GGA-PBEsol predicts that Fe_6/β-Si3N4(10-10), NH2 density 4.5 nm⁻², NH density 4.5 nm⁻² (lowest form found, unreacted with the surface) (remark: the same calculation in r2SCAN+rVV10 missed its lab check; rests on an intact structure that is metastable against reacting with the surface) has a dissociation energy into adsorbed 4-atom and 2-atom clusters of 3.78 eV and a dissociation energy into adsorbed 3-atom and 3-atom clusters of 3.51 eV.

GGA-PBEsol gives palladium cluster (n = 6) on a monolayer MoTe2 support (lowest form found, unreacted with the surface) (remark: the same calculation in r2SCAN+rVV10 missed its lab check; rests on an intact structure that is metastable against reacting with the surface) a dissociation energy into adsorbed 4-atom and 2-atom clusters of 0.98 eV and a dissociation energy into adsorbed 3-atom and 3-atom clusters of 0.64 eV.